Computed values

Calculations on HfO4Zn2 [Cmmm] with r2SCAN+D3(BJ)-ATM yield a formation energy of -2.48 eV/atom.